[HSE06] ScPd2Ga (P63/mmc), (11-20) surface, 10.6 Å thick film (remark: doubtful: it includes the strain energy of another functional's geometry): surface energy σ = 1.40 J m-2
[GGA-PBEsol] RaBiO2I (Cmcm), (100) surface, 12.3 Å thick film: ionization potential (IP) = 5.19 eV
[r²SCAN+SOC] La2AsBi (R-3m), (11-20) surface, 8.9 Å thick film: ionization potential (IP) = 3.40 eV
[PET-OMAD-S (machine-learned potential)] Ga3AlSb4 (P-4m2), Cd substituting for Ga (site 1 of 2), 1 in 12: energy of substitution = 0.62 eV
[MS-B86bl] Mg2Pt5As2 (P4/mmm): electronic DOS in a window of about ±0.4 eV centered on the Fermi energy = 0.338 states/eV per atom
[r²SCAN+D3(BJ)-ATM] RhPt3In (Cmcm): electronic DOS in a window of about ±0.2 eV centered on the Fermi energy = 0.910 states/eV per atom
[r²SCAN+D3(BJ)-ATM] Ag2AuGaF6 (C2/m), (010) surface, 17.1 Å thick film (remark: doubtful: it includes the strain energy of another functional's geometry): surface energy σ = 0.39 J m-2
[GGA-PBEsol] Mg2InY3Zn3 (Amm2): cell volume per atom = 21.7 Å³ per atom
[GGA-PBEsol] V2FeNiSn2 (I-42d), (110) surface, 4.1 Å thick film: computed band-gap energy = 0.00 eV
[GW (G0W0@HSE06)] γ-Ba4Ta2O9 (P63/m): computed widest gap in the density of states around E_F = 5.872 eV, computed highest occupied to lowest unoccupied eigenvalue gap = 5.872 eV
[r²SCAN+SOC] TaMo2CN2 (P-6m2): electronic DOS in a window of about ±0.2 eV centered on the Fermi energy = 0.303 states/eV per atom
[r²SCAN] HfGa2-type TiAl2, vanadium replacing titanium, 1 out of 8: energy of substitution = 0.76 eV